1. tetragonal YZrGe (space group P4/nmm, tetragonal), (100) surface, 12.4 Å film: vdW-DF-cx density of states within about 0.2 eV of the Fermi level 1.054 states/eV per atom
2. UBC (space group Cmcm), (100) surface, 9.0 Å film: HSE density of states within about 0.2 eV of the Fermi level 0.470 states/eV per atom
3. Nb4Pt (space group Fmmm), (100) surface, 5.2 Å film: GGA-PBEsol (remark: doubtful) density of states within about 0.2 eV of the Fermi level 0.968 states/eV per atom
4. tetragonal ZrMo4 (space group I4/m, tetragonal), (100) surface, 14.3 Å film: HSE density of states within about 0.2 eV of the Fermi level 0.619 states/eV per atom
5. Au3AgIn5 (space group I-4m2), (100) surface, 4.6 Å film: r²SCAN density of states within about 0.2 eV of the Fermi level 0.336 states/eV per atom
6. YZnSn2, slab cut parallel to the (100) plane, about 9 Å thick, with Si for the outermost Sn: GGA-PBEsol density of states within about 0.2 eV of the Fermi level 0.433 states/eV per atom
7. orthorhombic Ti3AuAl2 (space group Cmmm, orthorhombic), (010) surface, 17.6 Å film: BLYP density of states within about 0.2 eV of the Fermi level 1.186 states/eV per atom
8. Y2RuNi (space group Fm-3m): r²SCAN density of states within about 0.2 eV of the Fermi level 0.533 states/eV per atom, mean Fermi velocity 4.180 10⁵ m/s
9. tetragonal Zr4RhGa (space group I422, tetragonal), (100) surface, 16.6 Å film: r²SCAN+D3(BJ)+SOC density of states within about 0.2 eV of the Fermi level 0.896 states/eV per atom
10. L12 NbRu3, (311) surface, 5.8 Å film: HSE density of states within about 0.2 eV of the Fermi level 0.763 states/eV per atom
11. trigonal Ta2Nb2CN (space group P3m1, trigonal), (11-20) surface, 9.3 Å film: GGA-PBEsol density of states within about 0.2 eV of the Fermi level 0.680 states/eV per atom
12. orthorhombic Hf2IrSi2 (space group Immm, orthorhombic), (100) surface, 5.6 Å film: DFT-LDA density of states within about 0.2 eV of the Fermi level 0.654 states/eV per atom
13. Ta2Mo (space group P-3m1), (11-20) surface, 9.1 Å film: r²SCAN density of states within about 0.2 eV of the Fermi level 0.924 states/eV per atom
14. tetragonal Ru2RhPt (space group P4mm, tetragonal), (110) surface, 5.7 Å film: WC density of states within about 0.2 eV of the Fermi level 1.418 states/eV per atom
15. Hf5TiN5 (space group C2/m), (100) surface, 4.7 Å film: HSE density of states within about 0.2 eV of the Fermi level 0.410 states/eV per atom
16. cubic LaYPdCu (space group F-43m, cubic), (110) surface, 7.5 Å film: r²SCAN (remark: doubtful) density of states within about 0.2 eV of the Fermi level 0.770 states/eV per atom
17. tetragonal Ti5Ru4Ga (space group P4/mmm, tetragonal), (110) surface, 8.7 Å film: HSE density of states within about 0.2 eV of the Fermi level 0.507 states/eV per atom
18. orthorhombic TiSiGe (space group Fdd2, orthorhombic), (010) surface, 4.3 Å film: GGA-PBEsol density of states within about 0.2 eV of the Fermi level 0.793 states/eV per atom
19. rhombohedral CoPtNiSi3 (space group R3m, rhombohedral), (11-20) surface, 7.4 Å film: BLYP (remark: doubtful: the cells may differ in a second way, such as a distortion that only some of them made, so their differences needn't come from the stated change) density of states within about 0.2 eV of the Fermi level 0.533 states/eV per atom
20. trigonal Sc2Pd3Al (space group P-3m1, trigonal), (10-10) surface, 11.7 Å film: GGA-PBEsol density of states within about 0.2 eV of the Fermi level 0.644 states/eV per atom
21. Co2Ga2Sn (space group P-3m1): r²SCAN density of states within about 0.2 eV of the Fermi level 0.703 states/eV per atom
22. BaMgAg2In (space group I-4m2): GAM density of states within about 0.2 eV of the Fermi level 0.592 states/eV per atom
23. rutile-type WO2, (101) surface, 9.4 Å film: rev-vdW-DF2 density of states within about 0.2 eV of the Fermi level 0.183 states/eV per atom
24. rhombohedral HfTi2C2 (space group R-3m, rhombohedral), (11-20) surface, 7.9 Å film: r²SCAN density of states within about 0.2 eV of the Fermi level 0.607 states/eV per atom
25. rhombohedral Au2SnSb (space group R3m, rhombohedral), (11-20) surface, 10.3 Å film: HISS+SOC (remark: doubtful) density of states within about 0.2 eV of the Fermi level 0.277 states/eV per atom
26. hexagonal Hf6AuAs2 (space group P-62m, hexagonal), (10-10) surface, 19.3 Å film: rev-vdW-DF2 density of states within about 0.2 eV of the Fermi level 0.799 states/eV per atom
27. LaCuAuGe2 (space group I-4m2), (100) surface, 8.5 Å film: TM density of states within about 0.2 eV of the Fermi level 0.449 states/eV per atom
28. RhAg2Zn5 (space group I4/mmm), (100) surface, 7.8 Å film: r²SCAN (remark: doubtful) density of states within about 0.2 eV of the Fermi level 0.251 states/eV per atom
29. Mg6Pt2Ag (space group P-3m1), (10-10) surface, 15.9 Å film: GGA-PBEsol density of states within about 0.2 eV of the Fermi level 0.337 states/eV per atom
30. tetragonal La4YGa5 (space group P4/mmm, tetragonal), (110) surface, 10.3 Å film: GGA-PBEsol density of states within about 0.2 eV of the Fermi level 0.696 states/eV per atom
31. hexagonal Ti3Co2Ga3 (space group P-62m, hexagonal): vdW-DF3-opt2 density of states within about 0.2 eV of the Fermi level 0.512 states/eV per atom
32. MgNiIn (space group Pnma), (100) surface, 4.3 Å film: GGA-PBEsol (remark: doubtful) density of states within about 0.2 eV of the Fermi level 0.784 states/eV per atom